Calculated properties

crystal & space group & functional & result \\
\hline
Ra$_{2}$Sb$_{2}$O$_{7}$ & #2 & r²SCAN & net magnetic moment μ 0.00 μ_B/atom \\
AcAu$_{3}$Si & #107 & r²SCAN & calculated energy band gap 0.00 eV \\
LiLaBi$_{3}$ & #57 & r2SCAN+rVV10 & volume 29.2 Å³/atom \\
Hg$_{3}$Tl & #221 & r²SCAN & net magnetic moment μ 0.00 μ_B/atom \\